{"compound": "TiMoN2", "space_group": "P-3m1", "system": "with the lattice vectors of ZrMoN2", "method": "r²SCAN", "remark": "doubtful", "average DOS within approximately ±0.2 eV of the Fermi level [states/eV per atom]": 0.345}
{"compound": "VN", "space_group": "P63/mmc", "system": "with the lattice vectors of MoN", "method": "PBE", "average DOS within approximately ±0.2 eV of the Fermi level [states/eV per atom]": 0.499, "average electron speed at the Fermi level [10⁵ m/s]": 2.434}
{"compound": "Sr2ZrNbO6", "space_group": "P4/mmm", "system": "under 6 GPa", "method": "r²SCAN", "average DOS within approximately ±0.2 eV of the Fermi level [states/eV per atom]": 0.207}
{"compound": "Hf2Mo3N5", "space_group": "I4/mmm", "method": "LDA", "average DOS within approximately ±0.2 eV of the Fermi level [states/eV per atom]": 0.464}
{"compound": "HfZrSi2", "space_group": "Pmc21", "system": "+3.6% shear strain between [001] and [010]", "method": "PBE", "average DOS within approximately ±0.2 eV of the Fermi level [states/eV per atom]": 0.257, "E_strain [meV/atom]": 6.803, "shear component of the stress tensor [GPa]": 3.446}
{"compound": "BiTe", "space_group": "Fm-3m", "system": "under biaxial strain of +1% in the (110) plane", "method": "PW91", "average DOS within approximately ±0.2 eV of the Fermi level [states/eV per atom]": 0.838}
{"compound": "fcc La", "space_group": "Fm-3m", "method": "LDA", "average DOS within approximately ±0.2 eV of the Fermi level [states/eV per atom]": 1.703, "average electron speed at the Fermi level [10⁵ m/s]": 4.456, "total energy relative to the hexagonal close-packed (A3) phase [meV/atom]": -34.04}
{"compound": "Mn2Co2N", "space_group": "Cmmm", "system": "under uniaxial strain of +1% in the [100] direction", "method": "PBE", "average DOS within approximately ±0.2 eV of the Fermi level [states/eV per atom]": 0.730, "max. atomic spin moment m_s [μ_B]": 2.514, "E_strain [meV/atom]": 0.572, "uniaxial stress (+ tensile, − compressive) [GPa]": 1.605}